hydroxylated monoclinic HfO2(-111) slab carrying 2.3 terminal OH groups, 2.3 bridging OH groups and 2.3 H2O molecules per square nanometer of surface, surface Hf atom (bonded to 7 O; 2.0 Å below the adsorbate-free surface's top heavy atom) beside reacted HCl (split into Cl (on Hf) and H (on O)), surface concentration Γ = 0.76 nm⁻² | r2SCAN on r2SCAN+rVV10 geometries (remark: other products may be lower) | initial-state Bader charge of Hf (no core hole): 2.68 e | Bader atomic charge q(Hf) in the core-hole final state, hole charge counted: 2.83 e